Simulation summary

Within r2SCANh, ZrTiPd2Sn2 (P-4m2) (remark: doubtful: it includes the strain energy of another functional's geometry) is found to have a TiPdSn–ZrPdSn mixing energy (F4̄3m endmembers as reference) of 13.83 meV per atom.